Simulation summary

With LAK on r²SCAN geometries, we obtain for an O atom (bonded to 3 In and 1 Ga; to 3 In without the defect; 2.96 Å from the defect) at an O vacancy holding one H (charge +1; as H on metal; the missing O was bonded to 3 In and 1 Ga; nearest metals In at 2.0 Å, In at 2.2 Å, In at 2.3 Å, Ga at 2.9 Å and In at 3.7 Å) in amorphous In-Ga oxide (In:Ga = 3:1) (remark: such values missed their lab check; a learned potential made the glass) a NQCC C_Q for ¹⁷O of -1.21 MHz.